Computed values

C14 Laves phase DyRe2
functional: r2SCAN
G: 52.2 GPa
Young's modulus of elasticity: 145 GPa
Poisson coefficient: 0.39
theoretical density: 16 g cm⁻³
bulk modulus: 217 GPa
universal elastic anisotropy index: 0.55